{"formula": "monoclinic PbCu16Si7Se16S8", "sg": "No. 6", "xc": "r²SCANh", "computed band gap [eV]": 0.58}